| Crystal | Space group | Method | Result | expt. |
|---|---|---|---|---|
| MnNa₂Cl₄ | P4₂/mmc | r2SCAN+U | density 2.40 g/cm³; energy above competing phases 25 meV/atom | MnNa2Cl4 (Sr2PbO4 type, Pbam): density 2.54 g/cm³ (single crystal, X-ray density) |
| PdRhFe₂ | P4/mmm | r2SCAN | net magnetic moment 1.98 μB/atom | - |
| Pb2InBr3Cl2 | I4cm | r2SCAN+rVV10 | density 5.97 g/cm³; energy above competing phases 35 meV/atom; cohesive energy 3.10 eV/atom | - |
| ZrScSi₂ | Amm2 | derived from the RPA on formation and cohesion (on PBEsol's orbitals) | heat of formation per weight by the RPA 1.738 kJ/g | - |
| CdNi₂B | C2/m | r2SCAN | bulk modulus 159 GPa | - |
| Ga₄FeY | Pmma | r2SCAN | formation energy -0.37 eV/atom | - |
| BaCoO2 | P3121 | r2SCAN+U fit to orders, mean field | mean-field Néel temperature by the fit to orders 281 K | - |
| AgLiS | F4̄3m | HSE06 | calculated band gap 1.57 eV | - |